Computed values

Calculations on an O atom (bonded to 2 In and 1 Ga; 3.19 Å from the defect) at interstitial H (charge -1; as H on metal; nearest metals In at 1.9 Å, In at 2.0 Å, Ga at 3.2 Å, Ga at 3.3 Å and In at 3.3 Å) in a-In–Ga–Zn–O with cation ratio In:Ga:Zn = 2:1:1 with LAK on r²SCAN geometries (remark: such values missed their lab check; a learned potential made the glass; usually not the lowest form at this charge) yield a ¹⁷O NMR quadrupolar coupling parameter C_Q of 5.62 MHz.

Calculations on the Sb_B defect in cubic boron monoarsenide (No. 216) (+2 charge state, 1 × 10²⁰ defects per cm³, excluding phonon scattering by free carriers) with r²SCAN + T-matrix and Boltzmann transport (remark: this method missed its lab check on dopants that give free carriers) yield a mean defect-induced phonon scattering rate at 1.5 THz of 0.91 ns⁻¹, a mean defect-induced phonon scattering rate at 2 THz of 4.6 ns⁻¹, a mean defect-induced phonon scattering rate at 3 THz of 250 ns⁻¹, a mean defect-induced phonon scattering rate at 4 THz of 73 ns⁻¹, a mean defect-induced phonon scattering rate at 6 THz of 62 ns⁻¹ and a mean defect-induced phonon scattering rate at 8 THz of 42 ns⁻¹.

With ωB97M-V//ωB97X-D3(BJ), we obtain for gaseous CF3CHFCF3 (name: 1,1,1,2,3,3,3-heptafluoropropane) an AIE of 12.25 eV.

With r²SCAN+rVV10, we obtain for polar orthorhombic (Pca21) HfO2 with Sc on 6.25% of the cation sites and Nb on 6.25% of the cation sites (stress-free, one quasi-random Hf28Sc2Nb2O64 cell, uniform polarization reversal with the polar and spacer layers swapping roles) an average displacement of the anions with respect to the cations of 0.572 angstrom and an effective charge of an anion over its travel of -1.96 e.

With ωB97M-V/SMD//B3LYP-D4, we obtain for the aqueous cleavage of the Si-H bond of Si(SiH3)3-H (a cluster model of silicon) by water (3 further explicit waters, in pure water, an alternative to the lowest path found, direct path with no adduct) (remark: this method missed its lab check) a maximum Gibbs energy rise from the reactants or any minimum to a later transition state at 25 °C of 146.7 kJ/mol.

Calculations on Cu (copper) (No. 225) (constant hydrostatic P = 4 GPa, tension ∥ [100], other σij relaxed, σ and ε referenced to the state under P alone) with DFT-r2SCAN (remark: past the first instability in r2SCAN) yield a dilatation at 40% applied strain in tension of 21.7 %, a dilatation at 42.5% applied strain in tension of 23.6 % and a dilatation at 45% applied strain in tension of 25.4 %.

With B2GP-PLYP-D3(BJ)//ωB97X-D3(BJ), we obtain for the gas-phase ion-pair dissociation e⁻ + SeBr2 → SeBr⁺ + Br⁻ + e⁻ (remark: not checked against measurements) a thermochemical threshold Eth(0 K) of 7.76 eV.

With RPBE//rev-vdW-DF2, we obtain for loss of one Br atom from adsorbed AlBrCl3 to the surface, forming AlCl3* and Br*, on Al-terminated Al3Ta(110) (remark: this method puts whole depositions too far uphill) a ΔE of reaction with adsorbates at infinite separation of -0.43 eV.

With r²SCAN+rVV10, we obtain for InMe3 adsorbed on amorphous SiO2 with 4.1 F per nm² (non-dissociative adsorption, θ = 0.69 nm⁻²) (remark: not checked against measurements; one small patch, and a learned potential made the glass; the surface is metastable, as it has a lower form) an E_ads (negative for stable adsorption) of -0.60 eV.

Calculations on a Cl atom (bonded to 3 Ru of the surface) of reacted SiHCl3 (split into Cl2Si (on O and Ru), H (on Ru) and Cl (on Ru)) on Ru(0001), with a quarter layer of O in hcp hollows (2×2) (coverage 0.99 per nm²) with r²SCAN+rVV10 (remark: other products may be lower) yield a shortest adsorbate–surface Cl–Ru distance of 2.47 angstrom, a longest Cl–Ru(surf) bond length of 2.48 angstrom and a vertical distance above the highest heavy atom of the adsorbate-free surface of 0.8 angstrom.

Calculations on an ordered monolayer of the carboxylic acid C12H22O2 (R-COOH → RCOO* + H*, R = undec-10-enyl, H* on a surface anion) on HfO2(-111) (monoclinic, clean surface) (molecules packed at 4.58 per nm², 2 to a cell) with rev-vdW-DF2 (remark: this kind of calculation missed its lab check) yield a SAM thickness (uncoated surface's top atom to molecules' top atom, H atoms excluded) of 12.3 angstrom.

Calculations on the ligand transfer O* + SOCl2 → O-SOCl* + Cl*, which hands Cl to a top In atom (originally bonded to 5 O) on pristine bixbyite In2O3(111) surface (1.78 nm² supercell) with HSE06-D3(BJ)//r²SCAN+rVV10 (remark: not checked against measurements; the barrier may be largely the molecule's release from another site; the ligand ends on another atom) yield an activation energy from the adsorbed state of 0.74 eV, an apparent activation barrier relative to the separated reactants of -0.38 eV and an Ea,rev of 2.33 eV.

Calculations on Si-doped Σ3 (112)[1-10] symmetric tilt grain boundary of fcc Al (one solute per 0.78 nm² of boundary area) with DFT-PBEsol (remark: only its sign in r2SCAN was checked against measurements) yield a free-surface minus interface segregation energy per solute atom (Rice-Wang, negative = embrittling), with the most stable site on either fracture surface of -0.04 eV.

Calculations on the fragmentation of gaseous TiCl(OH)2 into TiCl(OH) and OH⁻ upon electron capture with B2GP-PLYP-D3(BJ)//ωB97X-D3(BJ) (remark: not checked against measurements) yield a thermochemical threshold Eth(0 K) of 3.29 eV.

Calculations on F on O's site next to interstitial H in HfZrO4 (Pc) (an ordered alloy, in its lowest form at each charge) with DD-r²SCAN (remark: not checked against measurements) yield a relaxation volume in charge state 0 of 2.5 Å³, a slope of the defect formation energy versus biaxial strain in the (001) plane (tensile positive) for charge state 0 of 1 meV/% and a strain coefficient of the formation energy for uniaxial stress along [100], tension positive, charge state q = 0 of 12 meV/%.

Calculations on interstitial N in α-Al2O3 (R-3c) (charge +2, spin 1/2, about C1 symmetry, nucleus: O with 1 N at 1.37 Å and 3 Al at 1.97 to 2.15 Å, 1.37 Å from the atom with the most spin) with DFT-HSE06 (remark: a lower, rearranged state exists) yield a Fermi contact hyperfine coupling a_iso of ¹⁷O of -10.9 MHz, a uniaxial hyperfine constant b of the oxygen-17 nucleus (A∥ = a + 2b) of -15.6 MHz, a quadrupolar coupling constant χ of oxygen-17 of -12.5 MHz, a η of 0.20, a ∫(ρ↑ − ρ↓) dV over the atom's Voronoi cell of 0.073 electrons and a Ns↑ − Ns↓ in the atom's PAW sphere of 0.001 electrons.